Calculations on substitutional vanadium on the C site in silicon carbodiimide nitride (space group Aea2) with DD-RSH-CAM (remark: the carriers may be the host's own; a charge may not be stable; this method missed its lab check) yield an upper limit of the stable charge-state range of 2 e and a lower limit of the stable charge states of -4 e.
With DD-RSH-CAM, we obtain for substitutional Er on the Al site in ordered Ga0.125Al0.875N (space group Cm) (alloy with ordered site occupancy, 2a crystallographic site with 4 adjacent nitrogen atoms, 1.90 Å away on average) (remark: a further charge may be stable) an upper limit of the stable charge-state range of 1 e and a lower limit of the stable charge states of 0.00 e.
With r2SCAN with HSE06 band edges, we obtain for Ag on Sr's site in cubic SrTiO3 (space group Pm-3m) (remark: a further charge may be stable; this method missed its lab check) an upper limit of the stable charge-state range of 3 e and a lower limit of the stable charge states of -1 e.
With r2SCAN with HSE06 band edges, we obtain for Nb on Ta's site in ferroelectric LiTaO3 (space group R3c) (remark: the carriers may be the host's own; a charge may not be stable; a further charge may be stable) an upper limit of the stable charge-state range of 3 e.
With HSE06, we obtain for the Mg interstitial in ordered Ga0.875Al0.125As (space group F-43m) (chemically ordered alloy) (remark: a further charge may be stable; a lower state may be missing; this method missed its lab check) an upper limit of the stable charge-state range of 2 e and a lower limit of the stable charge states of 0.00 e.
Calculations on a substitutional Ni atom in c-silicon with r2SCAN with HSE06 band edges (remark: this method missed its lab check) yield an upper limit of the stable charge-state range of 1 e.
With r2SCAN+rVV10 with HSE06 band edges, we obtain for substitutional Li on the Sb site in orthorhombic antimony selenide (4c site, 6-fold coordinated by selenium, average site–Se distance 2.95 Å) (remark: a further charge may be stable) an upper limit of the stable charge-state range of 0.00 e and a lower limit of the stable charge states of -2 e.
Calculations on substitutional Pt on the Zn site in zinc-blende ZnSe (space group F-43m) with HSE06 yield an upper limit of the stable charge-state range of 1 e.